Computed values

DFT (r2SCAN) predicts that MgIn4Ga (C2/m) has a B_0 of 46 GPa. DFT (r2SCAN) gives hexagonal Hf3Zr3MnTe2 (No. 189) a B_0 of 115 GPa. r2SCAN+rVV10 predicts that triclinic C12H20N4O12P4 (No. 2) has a B_0 of 23 GPa. DFT (r2SCAN) predicts that BiZrIrO6 (P-31c) has a B_0 of 139 GPa. DFT (r2SCAN) gives hexagonal LiCo6Ge6 (No. 191) a B_0 of 172 GPa. DFT (r2SCAN) gives triclinic CuSn(SO4)2 (No. 2) a B_0 of 62 GPa. DFT (r2SCAN) gives Ca2RhPtSn4 (Amm2) a B_0 of 73 GPa. r2SCAN+rVV10 gives triclinic C20H26MnN4O12S2 (No. 2) a B_0 of 27 GPa. DFT (r2SCAN) gives tetragonal Na5Pr4Ge4O16F (No. 82) a B_0 of 88 GPa. DFT (r2SCAN) predicts that monoclinic Pd3Se4 (No. 12) has a B_0 of 81 GPa. DFT (r2SCAN) predicts that monoclinic Sc2CrFeSi2C (No. 8) has a B_0 of 139 GPa. r2SCAN+rVV10 gives rhombohedral KBiS2 (No. 166) a B_0 of 45 GPa.